Simulation summary

crystal, symmetry, functional, result
InBa2, "Pnma, #62", DFT-r2SCAN, percentage change in lattice constant a for a volume change of 1% 0.77; percentage b-axis strain at 1% volumetric strain 0.06; Δc/c_0 in percent at a ΔV/V_0 of 1% 0.17
Sn4Rh6B, "P63/mmc, #194", DFT-r2SCAN, percentage change in lattice constant a for a volume change of 1% 0.32; Δc/c_0 in percent at a ΔV/V_0 of 1% 0.36
alpha-V2C, -, DFT-r2SCAN, percentage change in lattice constant a for a volume change of 1% 0.36; percentage b-axis strain at 1% volumetric strain 0.30; Δc/c_0 in percent at a ΔV/V_0 of 1% 0.34
Ga5CoLu, "P4/mmm, #123", DFT-r2SCAN, percentage change in lattice constant a for a volume change of 1% 0.35; Δc/c_0 in percent at a ΔV/V_0 of 1% 0.30